crystal, space group, method, result
Hf4NbC5, R-3m, DFT-r2SCAN, incompressibility 259 GPa
Ca2NiRhSn2, Pmc2_1, DFT-r2SCAN, ρλ figure of merit along the worst transport axis 30.8 ×10⁻¹⁶ Ω m²
Ho6Ni2Sn, Immm, DFT-r2SCAN, 5p orbital population per Sn atom (occupied states) 3.1; Sn 5p-band center vs. EF (occupied states) -2.52 eV
CaIrGa4, Cmcm, DFT-r2SCAN, formation enthalpy -0.52 eV per atom
KMgInI4, P2_1/m, r²SCAN+rVV10, formation enthalpy -1.11 eV per atom
CaLa2Co, R-3m, DFT-r2SCAN, incompressibility 23 GPa
BaZr(AsO4)2, C2/m, DFT-r2SCAN, rate of change of the band gap with pressure 14.6 meV/GPa; calculated band gap volume deformation potential -0.62 eV; calculated dE_g^dir/d ln V -0.78 eV; bulk modulus of elasticity 42.2 GPa
C3H7N2NaO5, P2_12_12_1, DFT-HSE06, calculated minimum direct energy gap 5.40 eV; calculated band gap in the presence of spin-orbit coupling 5.40 eV
Mg4Pt2Zn, R-3m, DFT-r2SCAN, Pt-5d N(EF) per eV per Pt atom 0.14; Zn-3d N(EF) per eV per Zn atom 0.003
Ba7BiTe5, Cmcm, r²SCAN+rVV10, total spin moment (SOC included) 0.92 μB per formula unit
Pd4Pt5Sn4, I4/m, DFT-r2SCAN, D(EF) with spin-orbit interaction 0.42 per eV per atom
Ba3Ag9In2, Immm, DFT-r2SCAN, distance between nearest silver atoms 2.84 Å; Ag–In nearest-neighbor distance 2.89 Å; Ba–Ag nearest-neighbor distance 3.40 Å